Calculated properties

We ran r2SCAN ΔSCF on r2SCAN+rVV10 geometries on an N atom (in C8H24N4Ta; bonded to 2 C and Ta; N-C 1.45 Å, N-Ta 2.05 Å) of the adsorbed product of the step Ta(NMe2)5 → Ta(NMe2)4* + NMe2* on bare a-InGaZnO4 (adsorbate coverage of 0.86 per nm²) (remark: its lab check passed, but had no case like this; one small patch, and a learned potential made the glass; the product may have lower forms) and found that its core-level N 1s binding energy (from the vacuum level of the adsorbate-free surface, calibrated to one measured line) is 403.60 eV.